Simulation summary

time-dependent LDA gives BeTaB (P-6m2, #187) an energy of the dominant peak in the electron energy-loss spectrum from time-dependent DFT of 23.2 eV.